Calculated properties

compound & symmetry & case & theory & remark & log10 of the vacancy concentration per host atom required to trap 50% of the H at 100 °C & log10 of the vacancy concentration per host atom required to trap 50% of the H at 400 °C & log10 of the vacancy concentration per host atom required to trap 50% of the H at 800 °C \\
\hline
niobium trialuminide (NbAl3) & #139 & one H atom captured by the Nb monovacancy & r2SCAN+rVV10 on rescaled r2SCAN geometries & not checked against measurements & -4.1 & -2.6 & -1.9 \\
titanium aluminide (TiAl) & #123 & one H atom captured by the Ti monovacancy & RPBE on rescaled r2SCAN geometries & not checked against measurements; run without spin, though r2SCAN would give the crystal moments & -3.7 & -2.5 & -1.9 \\